DFT results

Cu4Pd5 (I4/mmm), (100) plane strained biaxially by -2% by r2SCAN => lattice constant c 3.626 Å, density 10.92 g/cm³, mean distance to the nearest neighbour 2.601 Å, shortest distance from Pd to its first shell of neighbours 2.598 Å, longest distance from Pd to its first shell of neighbours 2.905 Å, strain normal to the (100) plane 2.401 %